Simulation summary

1. Ti10O13 (space group #12), (010) surface plane: r²SCAN surface energy per unit area 1.02 J/m^2
2. Ca2Ge3O8 (space group #12), (021) surface plane: r²SCAN surface energy per unit area 0.99 J/m^2
3. Zn3MgTe4 (space group #121), (102) surface plane: r2SCAN+rVV10 surface energy per unit area 0.44 J/m^2
4. TiTlSbO6 (space group #149), (2-1-12) surface plane: r²SCAN surface energy per unit area 1.01 J/m^2
5. Hf3O (space group #167), (10-11) surface plane: GGA-PBEsol surface energy per unit area 2.28 J/m^2
6. In6HgTe4 (space group #2), (1-10) surface plane: r2SCAN+rVV10 (remark: perhaps lowered by a distortion) surface energy per unit area 0.36 J/m^2
7. Ga2CuSc3 (space group #164), (01-13) surface plane: r²SCAN surface energy per unit area 1.39 J/m^2
8. Al4Ag8Na (space group #139), (101) surface plane: r²SCAN surface energy per unit area 0.97 J/m^2
9. Ni3Pr4C5 (space group #12), (100) surface plane, spin-restricted: r²SCAN surface energy per unit area 1.48 J/m^2
10. AgMoO6As (space group #19), (010) surface plane: r²SCAN surface energy per unit area 0.33 J/m^2
11. Ga6AgNa (space group #123), (210) surface plane: r²SCAN surface energy per unit area 0.74 J/m^2
12. GdZnAl (space group P63/mmc), (0001) surface: r²SCAN surface energy per unit area 1.21 J/m^2
13. Cd2Mg2Te3Se (space group #5), (30-1) surface plane: r2SCAN+rVV10 surface energy per unit area 0.45 J/m^2
14. BiNaSe2 (space group #166), (10-17) surface plane: r2SCAN+rVV10 surface energy per unit area 0.47 J/m^2
15. Fe5Pt (space group Cmmm), (331) surface: r²SCAN surface energy per unit area 2.49 J/m^2
16. Sn2Be2As3P (space group #5), (31-1) surface plane: r²SCAN surface energy per unit area 0.91 J/m^2